First-principles data

[vdW-DF2] triclinic ordered InAl0.5Ga0.5Se3 (space group P1, #1): formation enthalpy = -0.7 eV per atom
[r2SCAN] monoclinic mercury(II) molybdate (space group C2/c, #15), uniaxial strain ε = +0.8% along [100] (remark: without LO-TO splitting): ω_max(Γ) = 929 cm^-1
[PET-OMat-S (machine-learned potential)] CrRh4CuGa2 (space group P4/mmm): GH = 69.75 GPa, Hill-averaged Young's modulus = 186.8 GPa, c11 = 314.4 GPa, c12 = 96.51 GPa, c13 = 168.7 GPa, c33 = 240.2 GPa
[r2SCAN] monoclinic La3Y2Si2O12 (space group C2/m, #12) (remark: doubtful: the cell and its end members may not have kept one structure): ΔE_mix vs. C2/m Y5Si2O12 and C2/m La5Si2O12 = 0.501 meV per atom
[MACE-MPA-0 (machine-learned potential)] tetragonal LuCo2BGe (space group I4mm, #107): c44 = 75.46 GPa, VRH Poisson's ratio = 0.266, speed of sound (longitudinal, polycrystalline) = 4.639 km/s, polycrystalline transverse sound velocity = 2.619 km/s, θD^el = 368.7 K
[PBEsol] tetragonal YPt2Zn intermetallic (space group P4/mmm, #123): K0 = 147 GPa
[r2SCAN] monoclinic magnesium zinc mercury oxide (MgZnHgO3) (space group P2/m, #10), uniaxial strain ε = +1% along [001]: volume = 12 Å³ per atom
[AM05] rhombohedral ordered MgS0.5Te0.5 (space group R3m, #160), (0001) in-plane biaxial strain of +1.5%: volume = 29 Å³ per atom
[mBEEF] Li2YO6I (space group R-3), at 12 GPa: volume = 11 Å³ per atom
[HSE06] BaNiO3 (space group P63mc), +2% biaxial strain in the (0001) plane, other dimensions held: theoretical band gap = 3.2 eV
[optB88-vdW] cubic ordered Ba0.25Sr0.75O (space group Pm-3m, #221), (001) in-plane biaxial strain of -2% (remark: without LO-TO splitting): ω_max(Γ) = 339 cm^-1
[r2SCAN] rhombohedral La2AgAu intermetallic (space group R3m, #160): electronic DOS in a window of about ±0.2 eV centered on the Fermi energy = 1.270 states/eV per atom, Fermi velocity averaged over the Fermi surface = 1.924 10⁵ m/s, Drude plasma energy ħω_p averaged over directions = 2.522 eV, ħω_p,ab = 2.658 eV, free-carrier plasma energy in the c direction = 2.225 eV, bulk resistivity × MFP, directional mean = 17.00 10⁻¹⁶ Ω m²